{"formula": "kusachiite (Bi2CuO4)", "xc": "hybrid DFT (HSE06)", "remark": "not the ground state", "formation energy from the elements [eV/atom]": -1.02}
{"formula": "F4 Ir4 S3 Se1", "sg": "R3m", "xc": "vdW-DF3-opt1", "formation energy from the elements [eV/atom]": -0.87}
{"formula": "Ba3 O9 Sc4", "sg": "R-3", "xc": "DD-r2SCANH+SOC", "theoretical smallest direct gap [eV]": 6.182}
{"formula": "Hg2 Mg1 Te4 Zn1", "sg": "P3m1", "case": "on the lattice of CdHg2ZnTe4", "xc": "evGW0@r2SCAN", "theoretical smallest direct gap [eV]": 0.838}
{"formula": "CsAgCdTe2", "sg": "I-4m2", "xc": "hybrid DFT (HSE06)", "theoretical energy gap [eV]": 1.81}
{"formula": "Al3 As3 Ga5 P5", "sg": "P3m1", "xc": "GAM", "atomic volume [Å³ per atom]": 22.0}
{"formula": "As2 Cd2 K1 Rb1", "sg": "P4mm", "xc": "WC", "atomic volume [Å³ per atom]": 27.6}
{"formula": "Hg4 Mg1 S5", "sg": "R3m", "xc": "DFT (r2SCAN)", "formation energy from the elements [eV/atom]": -0.51}
{"formula": "As1 Ba4 K4 P3", "sg": "P-43m", "xc": "DFT (PBEsol)", "remark": "doubtful", "direction-averaged optical dielectric constant": 6.221, "zero-frequency electronic refractive index (directional average)": 2.494}
{"formula": "Al1 Cu1 Se2", "sg": "P42/m", "xc": "rVV10", "structural energy difference relative to the I-42d form [meV atom⁻¹]": 124.5}
{"formula": "ScAg2Ga2", "sg": "I4/mmm", "xc": "DFT (PBEsol)", "remark": "without LO-TO splitting", "highest optical phonon frequency at Γ [cm⁻¹]": 275}
{"formula": "InGaAlAs3", "sg": "Cm", "xc": "DFT (r2SCAN)", "average electron effective mass [mₑ]": 0.07}